- Heusler Co₂FeGe (Fm3̄m): r²SCAN cohesion energy 4.69 eV per atom